Calculated properties

* bixbyite In2O3 (Ia-3, No. 206), Hf_In–F_i pair, charge +1, spin 1/2, on the In site with 6 O at a mean 2.19 Å, about C1 symmetry, nucleus: In with 6 O at 2.11 to 2.34 Å, 2.34 Å from the atom with the most spin: HSE (remark: a lower, rearranged state exists; the sign means little, as η is near 1) quadrupole coupling eQVzz/h of ¹¹⁵In 142 MHz, field-gradient asymmetry η 0.90